[GGA-PBEsol] breithauptite (nickel monoantimonide): N(E) within ~0.2 eV of EF = 0.513 states/eV per atom, Fermi-surface average of vF = 6.595 10⁵ m/s, polarization-averaged intraband plasma energy = 6.374 eV, in-plane Drude plasma frequency = 6.567 eV, intraband plasma frequency ωp (E ∥ c) = 5.968 eV, direction-averaged ρλ = 9.739 10⁻¹⁶ Ω m²